According to r2SCAN+rVV10 on r2SCAN geometries, Mn_i in amorphous Al₂O₃ (energetically preferred site of each cell, arithmetic mean over cells) (remark: not checked against measurements; a learned potential made the glass; charge or spin leaves the guest in some cells) has a (2+/1+) CTL above the VBM of 3.50 eV. At the level of a mean-field microkinetic model on r2SCAN+rVV10//rev-vdW-DF2 (worse than guessing on published processes), thermal ALD of Ir on Ir(111) from Ir(hfac)(CO)2, then N2O (doses: 10 Pa for 2 s then 100 Pa for 10 s, with 5 s purges, hfac: hexafluoroacetylacetonate) (remark: this model missed its lab check; the model has no sink for the precursor's carbon, so any that stays limits growth; self-limited growth) shows a net Ir deposition per ALD cycle at 300 °C of 2.2 atoms/nm² and a net Ir deposition per ALD cycle at 400 °C of 2.4 atoms/nm². At the rev-vdW-DF2 level, Pd_Ti defect at a depth of 0.6 Å in Si/Ti-terminated C54-TiSi₂(131) (crystal axes a, b, c in order of increasing length) shows a Δz of Pd from the topmost clean-surface atoms (positive outward) of -0.77 Å, an off-site displacement of Pd of 0.19 Å, a shortest Pd–Si distance of 2.51 Å, a shortest Pd–Ti distance of 3.01 Å, a net Bader charge of Pd of -0.69 e and a maximum host-atom displacement Δr_max of 0.14 Å. At the ωB97M-V/C-PCM//B3LYP-D4 level, aqueous Si-N bond rupture in the Si(OSiH₃)₂(NH₂)-NHSiH₃ cluster model of Si oxynitride with H₂F₃⁻ as the etching species (1 M etchant, 3 more waters treated explicitly, associative channel) (remark: this method missed its lab check; the change with temperature is unreliable; probably overstates the barrier, as another protonated group would leave first; ωB97M-V's Si-N barriers are far below those from measured etch rates) shows a log10 of the per-bond transition state theory rate in s⁻¹ at 80 °C in 1 M etchant of 3.5. At the G0W0@ωB97X-D3(BJ)//ωB97X-D3(BJ) level, gaseous Si(allyl)Cl3 (name: (allyl)trichlorosilane) shows an EB of occupied level 13 (numbered from the HOMO, degenerate levels grouped) of 19.2 eV. At the r2SCAN on r2SCAN+rVV10 geometries level, a C atom (in C3H9ClSbSiTe; bonded to 3 H and Si; one of 3 alike) of the adsorbed product of the step O-SbCl2* + Te(SiMe3)2 → O-SbCl(Te(SiMe3))* + SiMe3Cl (earlier: SbCl3 binds at O-H and loses Cl as HCl) on α-cristobalite SiO₂(101) slab with single (Q3) silanols at a coverage of 4.9 nm⁻² (surface concentration Γ = 0.61 nm⁻²) (remark: the product may have lower forms; less sure, as electrons probably drifted into a level that the hole pulls down) shows a final-state Bader charge of C, including the core-hole charge of -1.41 e and an extra electrons in the adsorbate's Bader volumes with the core hole relative to the ground state (overestimate of charge transfer) of 0.09. According to DFT-PBEsol, Si diffusion along the coherent interface of Rh(111) with Ru(0001) (1:1 coincidence cell, rotation angle 0°, Ru strained by -0.6% and -0.6%) (remark: the same calculation in r2SCAN missed its lab check; an idealized interface) has a solute segregation energy from the preferred site in bulk rhodium (negative for binding) of 0.03 eV. At the DFT (r2SCAN) level, Si on Hf's site in a stack of amorphous HfO2 between TiN(001) electrodes (3.1 Å from the electrode's outer plane at interface 1, in the amorphous HfO2, at a site bonded to 1 N + 5 O, 8.6×10¹³ per cm²) (remark: one site in one model; the defect moves or rebonds away from this site) shows a number of electrons transferred from the defect to the electrode (Bader) of -0.08, a shortest bond distance from the Si atom, to a neighboring O of 1.630 Å and a qB(Si), the net Bader charge of 3.32 e. At the r2SCAN+rVV10//rev-vdW-DF2 level, the MoO₂Cl₂* → MoO₂Cl* + Cl* step on Si-terminated t-MoSi₂(112) at a N(CH₃)₂ precoverage of 4.0 nm⁻² (1.24 nm² surface supercell) (remark: the same calculation in rev-vdW-DF2 missed its lab check on clean surfaces' barriers; the surface itself rearranges; it may split as it lands; the saddle has no imaginary mode on a rigid slab) shows an activation energy from the adsorbed reactant of 0.25 eV. According to DFT (r2SCAN), a Zn atom (bonded to 4 O; 2.28 Å from the defect) at interstitial H (charge -1; as H on metal; nearest metals Zn at 1.6 Å, In at 1.8 Å, Zn at 2.3 Å, Zn at 3.3 Å and In at 3.4 Å) in amorphous In-Zn oxide (In:Zn = 1:2) (remark: not checked against measurements; a learned potential made the glass; usually not the lowest form at this charge; without the cell's charged background, about 0.2 eV higher per unit of positive charge; with the core hole its sign may differ) has a Zn 1s binding energy shift in the initial-state approximation, relative to the Zn mean in the pristine film of 0.03 eV and an initial-state zinc 1s core-electron binding energy minus that of the same atom without the defect of 0.24 eV. At the ωB97M-V/C-PCM//B3LYP-D4 level, the aqueous oxidation of the Si-Ge bond of Si(OH)2-Ge on an edge of a ten-atom cage cut from silicon and capped with H, as on a (100) face, with Si elsewhere (a cluster model of SiGe) by HO2⁻ (with 3 extra water molecules treated explicitly, 1 mol L⁻¹ etchant, oxidation via a multistep mechanism) (remark: this method missed its lab check) shows a Gibbs free energy of the reactant complex relative to the separated reactants at 25 °C of -25.1 kJ/mol, a Gibbs free energy change at 25 °C from the separated reactants to transition state 1 (Si-O bond-forming step) of 9.6 kJ/mol, a G(adduct intermediate) − G(separated reactants) at 25 °C of -27.4 kJ/mol, a relative Gibbs energy of TS2 at 25 °C (forming Ge–O, breaking Si–Ge and O–O, transferring H, separated reactants = 0) of -7.1 kJ/mol and a product-complex free energy at 25 °C, referenced to the free reactants of -460.2 kJ/mol. According to DFT (r2SCAN), La_i in amorphous MgSiO₃ (defect charge +1, energetically preferred site of each cell, arithmetic mean over cells) (remark: a learned potential made the glass) has a net Bader charge of La of 2.19 e and a total magnetic moment of 0.0 μ_B. At the r2SCAN+rVV10//rev-vdW-DF2 level, the reaction Cu(dmap)2* → Cu(CH3N(CH3)CH2C(CH3)O)(dmap)* + H* on Al-terminated θ-CuAl2(001) (dmap: 1-dimethylamino-2-propoxide) (remark: this method puts whole depositions too far uphill; a bond is so stretched that an adsorbate may be little more than its pieces) shows a reaction energy at infinite separation of the adsorbed species of 0.46 eV. According to r2SCAN+rVV10, the reaction CH3* + H* → CH4(g) (recombinative desorption) at two bonded surface atoms (Ga-CH3 and Bi-H) on otherwise clean GaAs(110) (1.35 nm² cell) (remark: not checked against measurements) has an energy change of reaction, final state = separated products of -0.79 eV, a ΔE_rxn (adsorbed products, before desorption) of -0.96 eV and an energy required to desorb the gaseous product of 0.17 eV. At the DFT (r2SCAN) level, an O atom (bonded to 4 In; 3.52 Å from the defect) at an O vacancy holding one H (charge +1; as H on metal; the missing O was bonded to 2 In and 1 Ga; nearest metals Ga at 1.9 Å, In at 2.1 Å, In at 2.7 Å, In at 3.3 Å and In at 3.5 Å) in amorphous In-Ga oxide (In:Ga = 2:1) (remark: such values missed their lab check; a learned potential made the glass) shows an oxygen-17 quadrupolar coupling C_Q of -2.74 MHz and a quadrupolar asymmetry of 0.75. At the PBEsol ΔSCF on r2SCAN+rVV10 geometries level, an O atom (bonded to C and Si, and to Cu of the surface; one of 2 alike) of intact adsorbed SiMe(OMe)3 on Cu(111) (clean surface) (surface concentration Γ = 1.14 nm⁻²) (remark: its lab check passed, but had no case like this; the hole is probably overscreened in this small cell) shows an O 1s core-level binding energy (CLBE, Fermi-level reference, aligned to one measured peak) of 532.91 eV. According to rev-vdW-DF2, the band of the O-H stretch of hydrogen-bonded OH bonded to two Al (the lower in wavenumber of 2 such; one mode per cell) at the reacting site before the step O-SiMe3* + Al2Me6 → O-Al2Me5* + SiMe4 (earlier: SiMe3(NMe2) binds at O-H and loses NMe2 as HNMe2) on hydroxylated (0001) surface of α-Al₂O₃ at a bridging OH coverage of 15.3 nm⁻² (1.4 nm² supercell) (remark: such values missed their lab check in r2SCAN+rVV10) has a harmonic frequency of 3441 cm⁻¹. At the DFT (LDA) level, Sn-doped polar orthorhombic Hf₀.₅Zr₀.₅O₂ (Pca2₁) with Sn on 6.25% of cation sites ((001) thin film, in-plane biaxial strain 0%, one Hf₁₅Zr₁₅Sn₂O₆₄ quasirandom supercell, homogeneous ferroelectric switching along the polar/spacer layer-exchange path) (remark: the same calculation in r2SCAN+rVV10 missed its lab check; real films switch at far lower fields) shows an intrinsic Ec from the steepest slope of the path (forward) of 13.7 MV/cm and a backward intrinsic coercive field (maximum-slope estimate from the switching path) of 13.4 MV/cm. According to hybrid DFT (HSE06), the Sr_Hf–W_Hf center in monoclinic hafnium(IV) oxide (global-minimum configuration found for each charge state) (remark: the supercell may bias an open shell's anisotropy; not checked against measurements) has a dE_f/dε_∥ ((001) biaxial strain, tension positive, charge state -2, EF = E_VBM) of -261 meV/% and a strain sensitivity of the charged-state formation energy at the VBM, q = -2, uniaxial tensile stress along [100], signed per unit tensile strain of -149 meV/%. At the DFT (LDA) level, wurtzite ZnO with 16.7% Li and 16.7% In on the cation sublattice (0 GPa, one Zn₃₂Li₈In₈O₄₈ quasirandom supercell, spatially uniform +P to −P switching through P6_3/mmc) (remark: not checked against measurements) shows a switching barrier Eb of 55.9 meV per formula unit, an energy of the switched state referenced to the as-built state, dopants staying on the same sites of -0.7 meV per formula unit and a c-axis spontaneous polarization, half the polarization change on switching of 79.4 μC/cm2. According to rev-vdW-DF2 on r2SCAN+rVV10 geometries, the reaction Si-C + HCl → Si-Cl + H-C of one molecule with one Si-C bond in hydrogenated amorphous silicon carbide (SiC:H) with 42% H (modelled as Si40C44H60) (lowest found in a search over such bonds) (remark: barely checked against measurements; the glass is a bond-switching model; probably about 0.2 eV too low, to judge by coupled cluster on molecules; the molecule may have easier ways to react) has an ETS (vs. free gas + empty glass) of 0.45 eV. At the HSEsol level, the Be_C–Va_C center in carbon (Fd3̄m, No. 227) (global-minimum configuration found for each charge state) shows a lowest principal value of the force dipole tensor at defect charge q = 0 (positive when it dilates the crystal) of -17.3 eV, an intermediate eigenvalue of the elastic dipole tensor in charge state 0 (positive for lattice expansion) of 8.8 eV and a largest eigenvalue of the defect force-dipole tensor at charge 0 (positive when the defect expands the lattice) of 8.8 eV. According to DFT (r2SCAN), an O atom (bonded to 2 Ga and 1 Zn; 2.72 Å from the defect) at an O vacancy holding one H (charge -1; as H on metal; the missing O was bonded to 2 Ga and 2 Zn; nearest metals Ga at 1.1 Å, Ga at 1.7 Å, Zn at 2.3 Å, Zn at 2.4 Å and Zn at 3.5 Å) in amorphous gallium-zinc oxide (1:1 Ga:Zn) (remark: such values missed their lab check; a learned potential made the glass; metals trap two of the electrons) has an oxygen-17 quadrupolar coupling C_Q of 5.70 MHz and a quadrupolar asymmetry of 0.11. At the DFT (r2SCAN) level, a Ga atom (bonded to 4 O; 2.42 Å from the defect) at interstitial H (charge +1; as a hydroxyl; nearest metals Ga at 2.4 Å, In at 2.6 Å, In at 2.6 Å, In at 2.7 Å and In at 2.9 Å) in amorphous In-Ga oxide (In:Ga = 1:1) (remark: not checked against measurements; a learned potential made the glass; without the cell's charged background, about 0.2 eV higher per unit of positive charge; with the core hole its sign may differ) shows a Ga 1s binding energy shift in the initial-state approximation, relative to the Ga mean in the pristine film of 0.14 eV and an initial-state gallium 1s core-electron binding energy minus that of the same atom without the defect of 0.27 eV.